Computed values

With HISS, we obtain for a CoNiSn4(11-20) slab (R-3m, #166) (8.7 Å thick film) (remark: doubtful: it includes the strain energy of another functional's geometry) a specific surface energy of 0.97 J/m².